{"compound": "trigonal CdMgS2", "space_group": "No. 156", "system": "(11-20) facet, t_film = 8.2 Å", "method": "PBE+D3(BJ)", "ionization potential [eV]": 6.33}
{"compound": "HfZrO4", "space_group": "P21", "system": "(001) surface, 10.4 Å film", "method": "GGA-PBE", "electron affinity (EA) [eV]": 1.02}
{"compound": "rhombohedral AlGaO3", "space_group": "No. 161", "method": "MACE-MPA-0 (machine-learned potential)", "largest normal-mode wavenumber at the simulation cell's Brillouin-zone center [cm⁻¹]": 687.0}
{"compound": "stishovite (SiO2)", "space_group": "P42/mnm", "system": "(110) surface, 14.8 Å film", "method": "HSE06@PBE", "electron affinity (EA) [eV]": 3.26, "measured": "SiO2 (phase not stated): electron affinity = 0.9 eV"}